a-InZnO (In:Zn = 1:2), Zn atom (neighbours O at 1.89, 1.96 and 2.02 Å; H at 1.68 Å; nearest metal Zn at 2.73 Å; 1.68 Å from the defect) at an O vacancy holding one H (charge +1; as H on metal; the missing O was bonded to 1 In and 3 Zn; nearest metals Zn at 1.7 Å, In at 1.9 Å, Zn at 2.2 Å, Zn at 2.7 Å and In at 3.3 Å)
functional: HSE06 on r2SCAN geometries
remark: such values missed their lab check; a learned potential made the glass
⁶⁷Zn quadrupole coupling C_Q (eQV_zz/h): -23.3 MHz
asymmetry parameter of the nuclear quadrupole interaction: 0.43

isolated Ta adatom on Cu(111) under 1.5% biaxial tensile strain
functional: transition-state theory on PBEsol
remark: not checked against measurements; the prefactor is assumed, and may be tenfold off; only a scale, as the barrier is under 3 kT
single-path hopping rate in the most favorable direction at 25 °C: 7.9e+11 s⁻¹
single-path hopping rate in the most favorable direction at 100 °C: 1.5e+12 s⁻¹
single-path hopping rate in the most favorable direction at 250 °C: 3.4e+12 s⁻¹
single-path hopping rate in the most favorable direction at 400 °C: 5.6e+12 s⁻¹

reaction H2* → 2 H* on Ru(10-15) precovered with 2.4 PhEt per nm², 1.69 nm² cell, PhEt: ethylbenzene
functional: harmonic transition-state theory on rev-vdW-DF2
remark: this method missed its lab check on clean surfaces' barriers; getting through the layer probably has a higher barrier; no saddle, as the path falls straight to the products
log10(k_rev/s⁻¹) at 300 °C, per site at unit coverages: 1.5
log₁₀ of the reaction probability per gas-surface collision at 300 °C, without blocking by the layer: -1.9

HfZrO4 (space group Pc), N incorporated on the O sublattice adjacent to Al incorporated on the Hf sublattice, polar orthorhombic phase, alternating Hf and Zr (001) planes, +1 charge state, 3-fold coordinated O site, C1 symmetry
functional: DFT-r2SCAN
bond length r(N–O) in the defect centre: 1.421 Å
average distance between the defect Al atom and 2 neighboring O atoms: 1.832 Å
net spin magnetic moment: 1 μB

hydrolysis by water of the Si-Si bond of SiH3-SiH3 in aqueous solution (cluster model of silicon), 2 additional explicit water molecules, pure water, direct pathway without an adduct
functional: B3LYP-D4/C-PCM
remark: this method missed its lab check
free energy rise between the two structures that determine the ωB97M-V barrier (25 °C): 161.5 kJ mol⁻¹

Rh_4 supported on adsorbate-free hexagonal-phase La2O3(0001), minimum-energy configuration found, non-reacted with the surface
functional: HSE06+D3(BJ)//r2SCAN+rVV10
remark: the same calculation in r2SCAN+rVV10 missed its lab check; the program warned about an electronic state
energy released per atom when isolated adatoms aggregate into the cluster (positive if exothermic): 0.94 eV
per-atom atomisation energy of the adsorbed cluster into gas-phase atoms, leaving the clean slab: 3.08 eV
fragmentation energy into adsorbed clusters of 2 and 2 atoms: 2.30 eV

amorphous Ga-Zn oxide (Ga:Zn = 1:1), O atom (bonded to 1 Ga and 2 Zn; 3.41 Å from the defect) at an O vacancy holding two H (charge +2; as one H on metal and a hydroxyl; the missing O was bonded to 2 Ga and 1 Zn; nearest metals Ga at 1.8 Å, Zn at 2.2 Å, Ga at 2.9 Å, Zn at 3.1 Å and Ga at 3.2 Å)
functional: HSE06 on r2SCAN geometries
remark: such values missed their lab check; a learned potential made the glass
¹⁷O quadrupole coupling C_Q (eQV_zz/h): 5.69 MHz

tetragonal GeO2, Hg incorporated on the Ge sublattice, charge +1, spin 1/2, about D2h symmetry, nucleus: Ge with 6 O at 1.86 to 1.94 Å, 3.49 Å from the atom with the most spin, mean of 4 alike
functional: r2SCAN on HSE06 geometries
germanium-73 quadrupole coupling constant (QCC): 17.0 MHz
Voronoi spin population of the atom: 0.000 electrons

W in place of one Al atom 2.9 Å below the Al-terminated NiAl(100) surface
functional: r2SCAN+rVV10 on rescaled rev-vdW-DF2 geometries
remark: the same calculation in rev-vdW-DF2 missed its lab check on pure metals; the clean slab may be magnetic
energy to replace one aluminum atom with tungsten using the elemental solids as reservoirs: 2.55 eV

(100) surface of Si0.5Ge0.5 in the 2×1 reconstruction with one F at each end of every dimer, etch step H(g) → H (on the site's neighbour Ge), with the surface's Ge-Ge parted (the first reaction of H• near the Ge-Ge back bond of (*Ge)(*Si)(*SiF)GeF), near the site: one Ge that starts bonded to Si at 2.37, Ge at 2.43, Ge at 2.45 and Ge at 2.45 Å, 1.22 nm² cell
functional: r2SCAN+rVV10
remark: one random arrangement of the alloy
Δμ_z per cell (surface with adsorbed products − initial surface, z pointing out of the surface): -0.03 e Å

m-HfO2, O monovacancy adjacent to Ca incorporated on the Hf sublattice, charge -1, spin 1/2, on the O site with 3 Hf at a mean 2.08 Å, about C1 symmetry, nucleus: O with 4 Hf at 2.08 to 2.25 Å, 4.92 Å from the atom with the most spin
functional: DD-PBE0 on HSE06 geometries
¹⁷O isotropic hyperfine coupling constant: -7.88 MHz
electron–nuclear dipolar coupling constant T for ¹⁷O (A∥ = A_iso + 2T): -1.33 MHz
Voronoi spin population of the atom: 0.010 electrons

Br at the coincidence-site interface joining Mo(001) to TiN(001), one solute per 0.79 nm² of interface, lattice-matched at 8:9 surface cells with a 45° twist, mismatch strain of -0.7% and -0.7% taken up by TiN
functional: DFT-PBEsol
remark: the same calculation in r2SCAN missed its lab check; an idealized interface, with no sites tried inside the TiN
Rice-Wang ΔW_sep per solute, solute retained on the cleaved Mo surface (< 0 embrittling): -3.64 eV

4H-SiC, Sc incorporated on the Si sublattice adjacent to O incorporated on the C sublattice, 4H polytype, charge -1, Cs symmetry, atom: the defect's O, with 2 Si and 1 Sc as neighbours
functional: RPBE at r2SCAN's lattice
largest wavenumber from the one-atom partial Hessian (rest of the lattice frozen): 754 cm-1

Ge, In at a substitutional site adjacent to Ga at a substitutional site, μ_tot(q = 0) = 0 μB, μ_tot(q = -1) = 1 μB
functional: HISS + one-dimensional multiphonon theory with HSE06 coupling
remark: the pair isn't bound at some charges; from an extrapolated curve; other routes probably dominate; such values missed their lab check badly, and real capture can be far faster
direct MPE electron capture cross section at 300 K (initial charge 0): 5.2e-19 cm²

Ta2AlC (space group P63/mmc), vacancy-assisted Pt migration, substituting for Al, as a complex with a vacant Al site
functional: RPBE on r2SCAN geometries
remark: not checked against measurements
E_b(solute–vacancy), with E_b > 0 for attraction: -0.13 eV

Ir (space group Fm-3m), adsorbed atomic F on the (111) surface, unreconstructed vicinal (332), close-packed B-type steps (triangular microfacet), terrace width 12.5 Å, one F per 8.1 Å of step length, F at a step site bound to 1 step-edge Ir
functional: RPBE on rescaled PBEsol geometries
remark: not checked against measurements
ΔE vs. lowest-energy terrace site: -0.54 eV